Calculated properties

With r²SCAN, we obtain for orthorhombic AgSn2Se3 [#71] (-1% (001) biaxial strain) a d_max from Sn to its first coordination shell of 2.918 Å and an out-of-plane strain normal to (001) of 1.094 %.
Calculations on monoclinic C2H12B2N2 [#14] with DD-PBE0 yield a theoretical E_g (direct) of 9.632 eV.
Calculations on orthorhombic Y8C2BiPb3 [#38] (-0.8% (001) biaxial strain) with r²SCAN yield an electronic density of states near the Fermi level (within about 0.4 eV) of 0.451 states/eV per atom, an E_strain of 1.758 meV per atom and a direction-averaged in-plane stress σ_ip (positive for tension) of -1.346 GPa.
With r²SCAN, we obtain for hexagonal LuAl2Ga6 [#191] a crystallographic density D_x of 6.739 g cm⁻³, an average distance from each atom to its closest neighbor of 2.673 Å, a lattice parameter a of 7.837 Å, a unit-cell parameter c of 2.999 Å and a ⟨d⟩ from the Lu site to its 14 NNs of 3.047 Å.